Compound; Space group; Method; Volume [Å³ per atom]
rhombohedral yttrium uranium oxide Y2UO5; R-3m; r2SCAN; 14